According to optB88-vdW, monoclinic Sn₃GeO₈ [Cm] has a V/N of 14.1 Å³/atom.